Within HSE06, wurtzite boron nitride (10-10) (t<sub>film</sub> = 4.4 Å) is found to have an ionization potential of 6.52 eV. AlRe<sub>2</sub>V (F-43m) was studied in PET-OMAD-S (machine-learned potential), where its transverse speed of sound in a polycrystal equals 2.261 km/s and its elastic Debye temperature equals 315.6 K. The (001) surface of stishovite (silicon(IV) oxide) (t<sub>film</sub> = 5.4 Å) was studied in PBE (remark: doubtful), where its distance between the film's outermost nuclei equals 6.141 Å. Experiment gives BaO2 (I4/mmm) a formation enthalpy of -628 kJ/mol. Within optB86b-vdW, tetragonal BaO2 (I4/mmm) (remark: doubtful: it includes the strain energy of another functional's geometry) is found to have a formation energy of -2.18 eV/atom.